We ran r2SCAN+rVV10 on the reaction O-H* + O-GaMe2* → (O)2GaMe* + CH4 (later ligand exchange; following O-H* + GaMe3 → O-GaMe2* + CH4; the grafted Ga is bonded to two O of the surface) on hydroxylated monoclinic HfO2(001), with 7.6 bridging OH per nm² (1.06 nm² cell) (remark: may be largely strain) and found that its Ga–O interatomic distance for the new bond in the product structure is 1.95 Å.
We ran r2SCAN+rVV10 on the reaction OH* + HCOOH → O2CH* + H2O (surface group's replacement) on hydroxylated β-Ga2O3(010), with 5.8 terminal OH and 5.8 bridging OH per nm² (1.37 nm² cell) and found that its interatomic distance of the newly created Ga-O bond in the reaction product is 2.12 Å.